AlN(10-10) + 2.2 H/nm² (adsorbed on the bare surface), 0.93 nm² cell | r2SCAN+rVV10 (remark: from a provisional projection) | average Al-N back-bond ICOHP before surface modification (bonds that stay intact, surface Al that receives 1 added H) -6.41 eV | ICOHP_avg,after of retained Al–N back bonds for surface Al coordinated by 1 added H -5.02 eV
initially clean β-Si3N4(10-10) with 4.5 N/nm² replaced by F (3 F per N), 1.32 nm² cell | r2SCAN+rVV10 (remark: a rebuilt layer, which a real surface needn't reach; from a provisional projection) | mean pre-modification ICOHP of the unbroken back bonds to N for a lifted surface Si atom that binds 1 added F -8.91 eV | average ICOHP(Si–N) after modification over the back bonds that remain intact for a lifted surface Si bound to 1 added F -8.14 eV
TiN(100) + 2.8 H/nm² (adsorbed on the bare surface), 0.71 nm² cell | r2SCAN+rVV10 (remark: from a provisional projection) | average Ti-N back-bond ICOHP before surface modification (bonds that stay intact, surface Ti that receives 1 added H) -3.52 eV | ICOHP_avg,after of retained Ti–N back bonds for surface Ti coordinated by 1 added H -3.05 eV